Calculated properties

Crystal; Symmetry; System; Theory; Remark; Result
uzonite (As₄S₅); -; under 2 GPa; rVV10; without LO-TO splitting; highest optical phonon frequency at Γ 356 cm-1
Si₅C; P6̄m2; -2% [11̄00] uniaxial strain; MEAM (force field); -; wavenumber of the lowest-lying optical phonon at the Brillouin zone centre (negative if imaginary) 71.43 cm-1
LaPd₂Au₂Ag; Imm2; -; LDA; -; density of states within about 0.4 eV of the Fermi energy 0.261 states/eV per atom
MgCd₃S₄; P4̄3m; -; r²SCAN+D4; -; static ε_r 8.1
CaRhSi₅; P4/mmm; -; r2SCAN; -; cell volume per atom 16.7 A^3/atom
MgY₃S; Pm3̄m; -; LDA; -; wavenumber of the lowest-lying optical phonon at the Brillouin zone centre (negative if imaginary) 96.69 cm-1
YMn₂Ge₂; I4/mmm; -; HSE06; -; calculated energy gap 0.00 eV
Sr2ZnN2; C2/m; -; HSE06; -; calculated energy gap 1.13 eV